Calculated properties

[r²SCAN] Ag₂RhIrCa₄N₂ (I4/mmm): density of states within about 0.4 eV of the Fermi energy = 0.372 states/eV per atom, Γ-point frequency of the computational cell's topmost phonon branch = 857.4 cm^-1, enthalpy of mixing ΔH_mix from the P4/mmm end members Ca₂RhAgN and Ca₂IrAgN = -2.368 meV per atom
[HSE] Ni5Sn (Cmmm) (remark: doubtful: the cells may be in different spin or electronic states, so their differences needn't come from the stated change): density of states within about 0.4 eV of the Fermi energy = 0.757 states/eV per atom
[r²SCAN] HgPb3Sn2Te6 (C2/m): density of states within about 0.4 eV of the Fermi energy = 0.246 states/eV per atom
[DFT-LDA] NiPd₂RuGe₂ (P4̄m2): density of states within about 0.4 eV of the Fermi energy = 0.817 states/eV per atom